Simulation summary

When a Pb atom occupying a Zr lattice site (Pb_Zr) in m-ZrO2 (M_tot = 0 μ_B at q = 0, M_tot = 1 μ_B at q = -1) is calculated with hybrid DFT (HSE06) (remark: one charge is never the lowest (negative U)), the ΔQ in the one-dimensional configuration coordinate diagram (0/-1) is 1.69 amu^½ Å and the max. atomic displacement, 0/-1 is 0.16 Å.

When a pair made of a W atom occupying a Hf lattice site and an Al atom occupying a Hf lattice site (W_Hf–Al_Hf) in monoclinic HfO2 [P21/c, no. 14] (ground-state configuration in each charge state) is calculated with DD-r2SCAN (remark: not checked against measurements), the P_min (q = +1, EF at VBM), lowest principal value of the elastic dipole tensor Pij (P > 0 for expansion) is -20.8 eV, the intermediate principal value of the elastic dipole tensor (positive = expansive) for charge state +1, Fermi level at the VBM is -17.3 eV and the most positive principal value of the elastic dipole tensor for charge state +1, Fermi level pinned at the VBM (positive for an expansive defect) is -6.5 eV.

We ran RPBE on intergranular diffusion of Cl along the Σ13 (431)[-111] symmetric tilt grain boundary of bcc Mo (remark: the same calculation in r2SCAN missed its lab check) and found that its excess energy of Cl on a substitutional site over the most favorable Cl configuration there is 0.08 eV, its E(Cl_Mo + V_Mo pair) − E(most stable Cl state there) is 0.35 eV and its relative energy of the Cl interstitial or interstitialcy, referenced to the most stable Cl state there is 0.00 eV.

When Ag in an interstitial position (Ag_i) in argutite (GeO2) is calculated with DD-RSH-CAM (remark: a lower state may be missing; this method missed its lab check on levels), the ZPL (h⁺ capture at q = +1) is 2.67 eV, the lattice reorganization energy λ (h⁺ capture, initial q = +1) is 1.61 eV, the average phonon energy for hole capture in charge state +1 is 61 meV, the ΔEb (classical, nonradiative hole capture, q = +1) is 0.18 eV, the peak emission energy Eem for hole capture at charge +1 (if radiative) is 1.07 eV and the emission bandwidth at 300 K for hole capture by a center of charge +1 is 0.81 eV.

When a Zn atom (bonded to 4 O; 2.75 Å from the defect) at an O vacancy (charge +2; the missing O was bonded to 1 In and 3 Zn; nearest metals Zn at 2.4 Å, Zn at 2.5 Å, Zn at 2.7 Å, Zn at 3.1 Å and In at 3.1 Å) in amorphous In-Zn oxide (In:Zn = 1:5) is calculated with DFT (r2SCAN) (remark: not checked against measurements; a learned potential made the glass; includes a lasting rearrangement of the glass; without the cell's charged background, about 0.2 eV higher per unit of positive charge; with the core hole its sign may differ), the initial-state chemical shift of the Zn 1s binding energy from its mean in the defect-free film is 0.53 eV and the initial-state chemical shift of the Zn 1s XPS binding energy from the same atom's defect-free value is 0.44 eV.

We ran transition-state theory with Eckart tunneling on PBE0-D3(BJ)//ωB97X-D3(BJ) on the gas-phase addition Mo((CH3)3CN)2Cl2 + SiH4 → Mo((CH3)3CNH)((CH3)3CN)(SiH3)Cl2 (remark: not checked against measurements; may be far slower at low pressure) and found that its log10(k∞/cm³ molecule⁻¹ s⁻¹) at 100 °C is -29.0, its log10(k∞/cm³ molecule⁻¹ s⁻¹) at 200 °C is -25.9, its log10(k∞/cm³ molecule⁻¹ s⁻¹) at 300 °C is -23.7 and its log10(k∞/cm³ molecule⁻¹ s⁻¹) at 400 °C is -22.2.

When vacancy-assisted Zn migration in N1 Nb1 [P-6m2, no. 187] (at a N lattice site with a paired N vacancy, rich limits bounded by the pure elements or by spontaneously forming vacancies, no competing compounds included) is calculated with DFT (r2SCAN) (remark: this method missed its lab check; diffusion in real samples may be far faster), the Ea for diffusion, equilibrium cv, Nb-rich is 4.46 eV and the Ea for diffusion, equilibrium cv, N-rich is 7.12 eV.

We ran LAK on r2SCAN geometries on an O atom (bonded to 1 In, 1 Ga and 2 Zn at 1.85 to 2.41 Å) in amorphous In-Ga-Zn oxide (In:Ga:Zn = 1:3:2) (defect-free, quenched sample 8) (remark: such values missed their lab check; a learned potential made the glass) and found that its C_Q(¹⁷O) is -2.02 MHz.

We ran r2SCAN+rVV10 on a C atom (bonded to H, 2 C and Pt) of intact adsorbed Pt(MeCp)Me3 on bare Ge(100), with buckled dimers (p(2×2)) (coverage 0.78 per nm²) (remark: partly dissociated, with a bond stretched by over 18%; at best metastable, as a reacted form is lower) and found that its bonded C–H distance is 1.08 Å, its shortest C–C bond is 1.38 Å, its largest bonded C–C distance is 1.47 Å, its bonded C–Pt distance is 2.49 Å and its vertical distance above the highest heavy atom of the adsorbate-free surface is 2.8 Å.

We ran rev-vdW-DF2 on I/WSi2(112) (tetragonal, Si termination, F precoverage 14.5 nm⁻²) (supercell area of 1.24 nm²) (remark: this method missed its lab check on clean surfaces; the surface itself rearranges; the layer rearranges into a higher form than its reference, and a lower one may exist; an adsorbed state may be short-lived; the layer has a lower arrangement that the search missed; may include a further rebuilding of the surface) and found that its ΔE_ads (negative for stable adsorption) is -1.86 eV and its adsorption energy relative to that on the clean surface (positive = destabilized) is 0.89 eV.

When cleavage fracture on (211) planes in F1 Li1 [Fm-3m, no. 225] (cleavage across an interplanar gap of 0.81 Å, exposing Li and F atoms on each side) is calculated with r2SCAN+rVV10 on r2SCAN geometries (remark: not checked against measurements; the clean faces are a reconstruction, which may need heat to form), the relaxed cleavage energy (sum over both faces, 1×1 cell) is 2.35 J/m².

We ran r2SCAN molecular dynamics on the recoil ejection of TiCl from the surface of Cl-modified TiN(100) (N → 3 Cl, 2.8 per nm²), initially bare (outward-normal kick to the whole TiCl group incl. shared ligands, 1 Ti-N, 3 Ti-Cl and 1 Cl-Ti bonds to the surface, Ti 0.48 Å below the highest atom, 0.71 nm² cell, 0 K, one trajectory, 10.74 eV recoil) and found that its change in TiCl height from 0 to 10.28 fs is 0.500 Å, its change in TiCl height from 0 to 21.52 fs is 1.01 Å, its change in TiCl height from 0 to 32.94 fs is 1.51 Å, its change in TiCl height from 0 to 46.29 fs is 2.05 Å, its change in TiCl height from 0 to 59.53 fs is 2.55 Å and its change in TiCl height from 0 to 74.53 fs is 3.05 Å.